Calculated properties

We ran PBEsol on a (010) film of Y2NiGe (about 8 Å thick (on the ordered crystal's own axes)) and found that its a-axis lattice constant is 5.734 Å, its cell length b is 7.656 Å, its avg. NN distance rNN is 2.600 Å and its thickness excluding van der Waals radii is 6.184 Å.